Calculated properties

DFT-r2SCAN gives orthorhombic Sr<sub>2</sub>Ag<sub>3</sub>Au<sub>3</sub>Ga<sub>8</sub> (Immm) (remark: doubtful: it includes the strain energy of another functional's geometry) an energy of mixing from SrAg3Ga4 and SrAu3Ga4 in the P4/mmm structure of -1.738 meV/atom.